First-principles data

At the PBE+U level, CaNi2B2O6 (No. 121) shows a highest spin moment of any atom of 1.770 μB.

According to MACE-MPA-0 (machine-learned potential), PtPd3Ge2Si2 (No. 38) has a formation energy from the elements of -0.45 eV per atom.

At the DFT-LDA level, HfPtSi2 (No. 26) (remark: doubtful: it relaxed to a cell whose proportions differ from the given one's by over 8%) shows an electronic DOS in a window of about ±0.2 eV centered on the Fermi energy of 0.467 states/eV per atom.

According to MACE-MPA-0 (machine-learned potential), Ti2Nb2VN5 (No. 160) (+0.5% biaxial strain in the (0001) plane) has a volume per atom of 9.9 Å^3/atom.

According to GGA-PBE, ZrWTe8 (P422) (remark: doubtful: it includes the strain energy of another functional's geometry) has a formation energy from the elements of -0.25 eV per atom.

At the rev-vdW-DF2 level, Ge4SSe2Te (No. 6) (-3% uniaxial strain along [010], other dimensions held) (remark: doubtful: the gap is so narrow that the bands may be inverted) shows a directional harmonic mean hole mass ⟨1/mh*⟩⁻¹ of 0.404 mₑ.

According to GGA-PBE, silica (No. 182) (+1.5% biaxial strain in the (11-20) plane) (remark: doubtful) has a directional harmonic mean hole mass ⟨1/mh*⟩⁻¹ of 1.731 mₑ.

At the r²SCAN level, hexagonal lanthana (+3% biaxial strain in the (0001) plane) shows a directional harmonic mean hole mass ⟨1/mh*⟩⁻¹ of 1.671 mₑ.